{"formula": "baddeleyite (O2Zr)", "case": "interstitial F", "xc": "DD-RSH-CAM", "shortest F–Zr bond length, q = -1 [Å]": 2.14}